DFT-r2SCAN run on WSi2 (space group I4/mmm), F trapped at a vacancy of W (remark: not checked against measurements) finished: log10 of the vacancy concentration per host atom required to trap 50% of the F at 100 °C = -62.3, log10 of the vacancy concentration per host atom required to trap 50% of the F at 400 °C = -34.6, log10 of the vacancy concentration per host atom required to trap 50% of the F at 800 °C = -21.7
PBEsol on rescaled r2SCAN geometries run on NV2 (space group P-31m, No. 162), F bound to the V vacancy (remark: not checked against measurements) finished: log10 of the vacancy concentration per host atom required to trap 50% of the F at 100 °C = -29.9, log10 of the vacancy concentration per host atom required to trap 50% of the F at 400 °C = -16.9, log10 of the vacancy concentration per host atom required to trap 50% of the F at 800 °C = -10.9